Computed values

Q: What does r2SCAN+rVV10 give for HfOsIrGa (F-43m)?
A: The formation energy is -0.67 eV per atom.

Task: estimate the r2SCAN+U result for iron trifluoride (FeF3) (C2).
Answer: shear modulus 29 GPa and Young's modulus 61 GPa

Task: estimate the HSE06 result for Na3LaOs2Si2O12 (C2).
Answer: magnetic moment 0.00 μB per atom

Q: What does the learned potential PET-MAD, at its own relaxed structure and not DFT's give for Cu2TiSe3 (P21/m)?
A: The volume in a learned potential, at its own relaxed structure is 20.24 Å³ per atom, the formation energy in a learned potential, at its own relaxed structures is -0.724 eV per atom and the energy above rivals in a learned potential, at its own relaxed structures is 49 meV per atom.

Q: What does r2SCAN+U give for Mg2FeGaMo2O8 (Pmma)?
A: The volume is 11.1 Å³ per atom.

Task: estimate the r2SCAN result for YNi2Au3 (Cm).
Answer: volume 16.5 Å³ per atom

Task: estimate the r2SCAN+rVV10 result for Sr3PbSe4 (Cmcm).
Answer: magnetic moment 0.00 μB per atom

Q: What does r2SCAN+rVV10 give for LaHfSbO5 (P42mc) (non-spin-polarized)?
A: The density is 7.38 g/cm³ and the cohesive energy is 6.57 eV/atom.

Q: What does r2SCAN give for SrHfSnS5 (P21/m)?
A: The density is 4.78 g/cm³, the energy above competing phases is 29 meV/atom and the cohesive energy is 4.74 eV/atom.

Task: estimate the r2SCAN+rVV10 result for Sn4As2Se (P-1).
Answer: formation energy -0.14 eV per atom

Task: estimate the r2SCAN result for LuZrO3F (Pc).
Answer: magnetic moment 0.00 μB per atom

Task: estimate the the RPA on formation and cohesion (on r2SCAN's orbitals) result for copper disulfide (CuS2) (P2/m).
Answer: formation energy by the RPA -0.12 eV per atom and cohesive energy by the RPA 3.03 eV per atom

Task: estimate the r2SCAN+rVV10 result for K2HgSnTe4(1 1 0) surface (I-42m).
Answer: surface energy 0.32 J/m²

Q: What does r2SCAN give for NbCrC2 (R-3m)?
A: The density is 6.88 g/cm³, the energy above competing phases is 67 meV/atom, the cohesive energy is 6.54 eV/atom and the states at Fermi level is 0.12 per eV per atom.

Q: What does r2SCAN+rVV10 give for Zn2PdIrS5 (P1)?
A: The magnetic moment is 0.00 μB per atom.

Q: What does r2SCAN+rVV10 give for IrZn2Sb (Pnma)?
A: The magnetic moment is 0.00 μB per atom.

Q: What does r2SCAN+rVV10 give for Ba5Pa3Te12 (P-62m)?
A: The density is 6.15 g/cm³, the energy above competing phases is -2 meV/atom, the cohesive energy is 4.61 eV/atom and the states at Fermi level is 0.34 per eV per atom.

Q: What does r2SCAN give for K4Sr4PtTi3Ru4O24 (P-43m)?
A: The gain of the lowest order found, collinear or not, over the try's own is 0.0 meV per magnetic atom, the gain of a non-collinear order with the crystal held is 0.0 meV per magnetic atom, the gain of a non-collinear order over the lowest collinear one is 0.0 meV per magnetic atom, the gain of a non-coplanar order over the lowest flat or collinear one is 0.0 meV per magnetic atom, the lead of the lowest order, collinear or not, over parallel spins is 102 meV per magnetic atom and the magnetisation with spins free to turn is 0.15 T.

Q: What does r2SCAN+U give for MoSbO4 (I41md)?
A: The energy above competing phases is 2 meV/atom.

Task: estimate the r2SCAN+U result for Mn7Fe16O32 (P-1).
Answer: formation energy -1.76 eV per atom

Task: estimate the r2SCAN+U result for Sr3Cu2Tc3O10 (P-1).
Answer: largest atomic moment 1.53 μB, magnetisation 0.00 T and lead of parallel spins over the best other order -271 meV per magnetic atom

Q: What does r2SCAN+U give for Fe6InRh5O18 (P-31m) (remark: the magnetic order is undecided)?
A: The lead of parallel spins over the best other order is -247 meV per magnetic atom.

Task: estimate the r2SCAN result for Li3HTeO5(1 0 0) surface (P-1).
Answer: surface energy 0.44 J/m²

Task: estimate the r2SCAN result for NbCu4 (P2/m).
Answer: computed band gap 0.00 eV

Q: What does r2SCANh give for MnCoAs (F-43m)?
A: The density is 6.67 g/cm³.

Task: estimate the r2SCAN+U result for CrV3O7 (P-1).
Answer: density 4.75 g/cm³ and energy above competing phases 12 meV/atom

Task: estimate the r2SCAN result for the (101) surface of Fe4Rh3Ir9 (P-42m).
Answer: surface energy 2.31 J/m²

Task: estimate the r2SCAN result for Ru6Si (Cmcm).
Answer: formation energy -0.15 eV per atom

Q: What does r2SCAN+rVV10 give for Au2RuTe3 (C2/c) (non-spin-polarized)?
A: The formation energy is -0.16 eV per atom.

Task: estimate the r2SCAN result for TiW3Mn4 (Im-3m).
Answer: formation energy 0.11 eV per atom

Task: estimate the HSE06 result for SiO2 (I-42d).
Answer: computed band gap 6.80 eV
In experiments on SiO2 (phase not stated), the band gap is 8.95 eV.

Task: estimate the r2SCAN result for FePdAs (Pm).
Answer: magnetic moment 0.00 μB per atom